First-principles data

ωB97M-V//ωB97X-D3(BJ) run on gaseous Ni(vtms)(CO)3, name: tricarbonyl(vinyltrimethylsilane)nickel finished: Ni 3d contribution to the hole orbital after ionisation without geometry relaxation = 76 %, C 2p contribution to the hole orbital after ionisation without geometry relaxation = 9 %, C 2s contribution to the hole orbital after ionisation without geometry relaxation = 6 %, O 2p contribution to the hole orbital after ionisation without geometry relaxation = 4 %, residual weight of the vertically ionized orbital after projecting out the occupied free-atom shells = 5 %, root-mean-square (RMS) radius of the orbital from which the electron is removed in vertical ionization = 1.2 angstrom